Simulation summary

Formula, Symmetry, Case, Functional, Result
CaF12Sb2, "P-1, #2", "ultrathin sheet, 1 layer", HSE06+D3, avg. NN distance rNN 1.920 Å; thickness excluding van der Waals radii 7.614 Å; cell length a 5.302 Å; lattice parameter b 5.768 Å
Co3Cu3Ta2 (010), "Cm, #8", 9.0 Å film, DFT (PBEsol), avg. NN distance rNN 2.464 Å; slab thickness between the outermost nuclei 7.258 Å; separation of the closest pair of atoms 2.381 Å